First-principles data

Calculations on GaAs with 1×10¹³ cm⁻³ Si at +0.26% strain with VASP (r2SCAN) yield a dopant binding energy EB of 26.2 meV, an RMS radius of 3.79 nm and a carrier freeze-out point of 33.7 K.